At the r²SCAN+rVV10 level, a shorted capacitor of wurtzite AlN (0001) between Pt(111) electrodes (8 cation planes thick, fcc Pt strained to fit the film, abrupt single-domain model, with 2/3 N added for each outermost cation at its top interface, polarized toward the top interface) (remark: not checked against measurements; an electrode reconstructed) shows an out-of-plane zero-field polarization of the structure in the film's middle (counted from the layered hexagonal structure) of 134.6 μC/cm², an electric displacement field in the film's middle of 134.0 μC/cm² and an out-of-plane strain in the film's middle (relative to the bulk at the same in-plane lattice) of 0.0 %.